Calculated properties

[r2SCAN+U] Fe21Ga7O40 [P-1]: bulk modulus = 169 GPa